Within LAK on r²SCAN geometries, 4H-SiC (P63mc) with Be on 2.78% of the C sites (1.3×10²¹ cm⁻³) (periodic array of neutral dopants, site beside 4 Si (quasi-cubic), at the undoped r2SCAN lattice, site symmetry 3m, no spin-orbit coupling) (remark: not checked against measurements; another form is close in energy, and other methods may prefer it; the valence band edge is ill-defined) is found to have a theoretical mean energy of the second-lowest majority-spin in-gap impurity band relative to the VBM of 0.63 eV, a theoretical minimum energy of the second-lowest majority-spin defect band within the gap, measured from the valence-band edge of 0.32 eV, a theoretical top of the second-lowest majority-spin impurity band in the gap above the valence band edge of 0.84 eV, a filled fraction of the second-lowest in-gap impurity band (majority spin) of 100 %, an on-site Be contribution to the second-lowest majority-channel impurity band in the forbidden gap of 26 % and a percentage of the second-lowest-energy majority-spin dopant-induced gap band residing on atoms next to beryllium of 27 %.